{"formula": "cubic cerium(IV) oxide", "case": "substitutional Mo on the Ce site (Mo_{Ce})", "xc": "HSE06 hybrid DFT", "free-to-bound emission linewidth at 300 K (hole capture in charge state +1) [eV]": 0.61}
{"formula": "two-atom system of uncharged Zr and Tl in free space", "case": "head-on approach along the lowest potential curve found, at the stated c.m. energy", "xc": "scalar-relativistic CCSD(T)", "remark": "not checked against measurements; lacks spin-orbit coupling, which matters here; less sure, as one determinant describes the pair poorly", "r_min(E = 1 eV) [Å]": 2.273, "r_min(E = 3 eV) [Å]": 2.109}
{"formula": "gaseous AlCl(PH3)", "case": "name: chloro(phosphine)aluminium", "xc": "binary-encounter-Bethe (BEB) theory on Hartree-Fock orbitals with an ωB97M-V threshold", "remark": "not checked against measurements", "⟨σ_ion v⟩ for Maxwellian electrons at kT_e = 2 eV [m³/s]": 7e-16, "⟨σ_ion v⟩ for Maxwellian electrons at kT_e = 3 eV [m³/s]": 4.4e-15, "⟨σ_ion v⟩ for Maxwellian electrons at kT_e = 5 eV [m³/s]": 2.4e-14, "⟨σ_ion v⟩ for Maxwellian electrons at kT_e = 10 eV [m³/s]": 1e-13}
{"formula": "vacancy-compensated Ca-doped Pca2₁ Hf0.5Zr0.5O2, Ca on 3.12% of cation sites and vacancies on 1.56% of O sites", "case": "(001) thin film, in-plane biaxial strain -2%, one Zr16Hf15CaO63 quasirandom supercell, homogeneous ferroelectric switching along the Pbcm path in which O²⁻ penetrates the cation planes", "xc": "r2SCAN+rVV10", "mean anion displacement relative to the cations [Å]": 0.691, "path-averaged effective charge of an anion [e]": -1.96}
{"formula": "Sn-doped m-Hf0.5Zr0.5O2 (P21/c), 37.5 cat% Sn", "case": "fully relaxed Sn12Hf10Zr10O64 supercell, one special quasi-random structure", "xc": "r2SCAN+rVV10", "remark": "the monoclinic phase is strongly distorted", "ρ [g cm⁻³]": 7.587, "effective polar phonon frequency [1/cm]": 299}
{"formula": "sinoite (disilicon dinitride oxide)", "case": "substitutional P on the Si site (P_{Si}), charge 0, spin 1/2, about C1 symmetry, nucleus: N with 1 P at 1.70 Å and 2 Si at 1.73 to 1.75 Å, 1.7 Å from the atom with the most spin", "xc": "HSE06 hybrid DFT", "remark": "this charge is never the stable one", "p contribution to the site's PAW-sphere spin magnetisation [electrons]": 0.020}
{"formula": "the reaction CHCHCHC(C)CH* → CHCHCH* + CHCC* on Ni-terminated δ-Ni2Si(100) (axes b < a < c)", "xc": "optB88-vdW//rev-vdW-DF2", "remark": "the same calculation in rev-vdW-DF2 missed its lab check", "energy barrier for the surface reaction from the adsorbed initial state [eV]": 1.64}
{"formula": "bare amorphous Al2O3", "case": "reaction AlCl3(PMe3)2* + 3 H* (on O) → Al vacancy holding 3 H + AlCl3(PMe3)2(g) at a top Al atom (originally bonded to 3 O), 1.11 nm² cell", "xc": "ωB97M-V//r2SCAN+rVV10", "remark": "not checked against measurements; a state may be metastable; one patch of a glass that a learned potential made", "energy required for desorption of the etch product [eV]": 1.84}
{"formula": "RuAl", "sg": "Pm-3m", "case": "Mn on Ru's site at the top of the slip by [001] on (110)", "xc": "r2SCAN meta-GGA", "remark": "this method probably overstates the magnetism", "magnetic moment of Mn at the site nearest the fault plane [Bohr magnetons]": 3.68, "local magnetic moment on Mn in the bulk-like region away from the fault [Bohr magnetons]": 3.43}
{"formula": "BF3 adsorbed on amorphous SiO2 with 4.1 Si-CH3 per nm²", "case": "coverage 0.69 per nm², intact", "xc": "r2SCAN+rVV10", "remark": "one small patch, and a learned potential made the glass; at best metastable, as a reacted form is lower in r2SCAN+rVV10", "adsorbate net charge from Bader analysis [e]": -0.05, "vacuum energy level shift on adsorption [eV]": 0.11}
{"formula": "bare molybdenum(110)", "case": "iodoethane adsorbed, 1.12 nm² surface unit cell", "xc": "r2SCAN+rVV10", "d_min(I_molecule–Mo_surface) [Å]": 2.80, "maximum C-I bond elongation upon adsorption [%]": 5, "total Bader charge of the adsorbed molecule [e]": -0.11}
{"formula": "the reaction HCl* + O* → OH* + Cl* on Ru/Si-terminated CsCl-type RuSi(110)", "xc": "rev-vdW-DF2", "remark": "this method missed its lab check", "E_act vs. separately adsorbed reactants [eV]": 0.09}
{"formula": "stepped Si(001)-(2×1) with rebonded SB steps, Cl-terminated except at the reaction site", "case": "reaction CH3* + H* → CH4(g) (recombinative desorption) at two neighbouring rebonded atoms at a step's foot (Si-CH3 and Ge-H), surface cell area 4.73 nm²", "xc": "RPBE//r2SCAN+rVV10", "remark": "r2SCAN+rVV10 missed its lab check on barriers", "reaction barrier [eV]": 2.45, "reverse activation energy from the adsorbed products [eV]": 1.10}
{"formula": "fifth transition state in the aqueous cleavage of the Ge-O bond of Ge(OH)F2-OGe(OH)3 (a cluster model of GeO2) by water", "case": "3 further explicit waters, in pure water, associative path; at this point: Ge-O breaks", "xc": "B3LYP-D4/C-PCM", "r(Ge–O_leaving) [Å]": 2.779, "abs(ν_imag) [1/cm]": 47}
{"formula": "gas-phase reaction AsEt3 + HF → AsEt2F + C2H6", "xc": "PBE0-D3(BJ)", "heat of reaction at 298 K (ΔH, negative if exothermic) [kJ/mol]": -46.7, "reaction entropy change at 298 K, 1 bar [J/(mol K)]": 17}
{"formula": "gas-phase reaction TiCp2Me2 + H2O → TiCp2Me(OH) + CH4", "xc": "CCSD(T)//PBE0-D3(BJ)", "remark": "not checked against measurements; the barrier from the reactants' complex may be much higher", "enthalpy of activation at 298 K (one step, relative to separated reactants) [kJ/mol]": 79.2}
{"formula": "gas-phase reaction WOI → WO + I", "xc": "ωB97M-V//PBE0-D3(BJ)", "remark": "not checked against measurements; spin-orbit coupling is treated only roughly; a ground state's spin is unsure", "ΔH_rxn at 298 K [kJ/mol]": 284.6}
{"formula": "single Pt atom on free-standing ML 1T-PtSe2 with a top-bottom Se vacancy pair at the shortest possible separation", "xc": "HSE06+rVV10 on r2SCAN+rVV10 geometries", "remark": "the same calculation in r2SCAN+rVV10 missed its lab check", "E_sheet + E_free atom − E_sheet+atom at the most stable site [eV]": 5.84, "saddle-point energy for permeation relative to the free atom [eV]": -3.87, "energy at the global minimum site vs. adatom on the pristine sheet [eV]": -2.66, "energy relative to an adatom on the pristine sheet at the transition state for passing through [eV]": -0.69}
{"formula": "non-crystalline In–Ga–Zn oxide with [In]:[Ga]:[Zn] = 3:1:1", "case": "In atom (bonded to 5 O; 3.71 Å from the defect) at an O vacancy holding one H (charge -1; as H on metal; the missing O was bonded to 2 In and 1 Zn; nearest metals Ga at 1.1 Å, Zn at 1.8 Å, Zn at 2.0 Å, In at 3.3 Å and Zn at 3.4 Å)", "xc": "LAK on r2SCAN geometries", "remark": "such values missed their lab check, which had only other elements; a learned potential made the glass; it may ionize in a larger cell; metals trap two of the electrons, and in HSE06 such forms are almost never as stable as charge +1", "¹¹⁵In NMR quadrupolar coupling parameter C_Q [MHz]": -335}
{"formula": "cassiterite (tin(IV) oxide)", "case": "substitutional Ca on the Sn site (Ca_{Sn})", "xc": "DD-RSH-CAM", "remark": "the host's gap may be too wide", "acceptor level (0/-1) above Ev [eV]": 2.11, "acceptor level (0/-1) below Ec [eV]": 2.03, "double acceptor level (-1/-2) above Ev [eV]": 2.41, "double acceptor level (-1/-2) below Ec [eV]": 1.73}
{"formula": "the Σ5 (430)/(100)[001] asymmetric tilt grain boundary in CsCl-type IrAl", "xc": "PBEsol + Landauer transport", "remark": "the same calculation in r2SCAN missed its lab check on pure metals' clean boundaries; may not be converged", "specific resistance [fΩ m²]": 7.03, "mean probability of electron backscattering into the (430) grain for incidence from that grain [%]": 69.3, "mean probability of electron backscattering into the (100) grain for incidence from that grain [%]": 70.9, "G/A (Landauer) [×10¹⁵ S/m²]": 0.09978}
{"formula": "a-InGaZnO4 model prepared by cooling at 270 K/ps", "case": "In atom (bonded to 5 O; 3.69 Å from the defect) at an O vacancy (charge +2; the missing O was bonded to 1 In, 1 Ga and 1 Zn; nearest metals In at 2.6 Å, Zn at 2.7 Å, Zn at 2.8 Å, Ga at 2.9 Å and In at 3.1 Å)", "xc": "LAK on r2SCAN geometries", "remark": "such values missed their lab check, which had only other elements; a learned potential made the glass; includes a lasting rearrangement of the glass", "¹¹⁵In NMR quadrupolar coupling parameter C_Q [MHz]": 261}
{"formula": "c-indium sesquioxide", "case": "substitutional Si on the In site (Si_{In}), charge +1, on the In site with 6 O at 2.18 Å, atom: In with 6 O at 2.11 to 2.31 Å, 3.3 Å from the defect", "xc": "PBEsol ΔSCF on r2SCAN geometries", "remark": "such values missed their lab check, which had only other elements", "In 3d core-level shift relative to the same site in the perfect crystal [eV]": 0.43, "In 3d core-level binding energy shift relative to the average over In sites in the perfect crystal [eV]": 0.44}
{"formula": "vacancy-compensated Mg-doped Pca2₁ ZrO2, Mg on 3.12% of cation sites and vacancies on 1.56% of O sites", "case": "(111) thin film, in-plane biaxial strain -2%, one Zr31MgO63 quasirandom supercell, homogeneous ferroelectric switching along the polar/spacer layer-exchange path", "xc": "r2SCAN+rVV10", "mean anion displacement relative to the cations [Å]": 0.573, "path-averaged effective charge of an anion [e]": -1.97}